Simulation summary

Crystal	Space group	Case	Functional	Result
MnAu4O4	I-42m	-0.75% uniaxial strain along [001]	MACE-MPA-0 (machine-learned potential)	energy relative to the unstrained cell 0.104 meV/atom; uniaxial stress, positive in tension -0.289 GPa
γ-Co2SiO4	-	+3% biaxial strain in the (001) plane, other dimensions held	rigid-ion Morse (force field)	energy relative to the unstrained cell 19.21 meV/atom; mean in-plane stress, positive in tension 9.633 GPa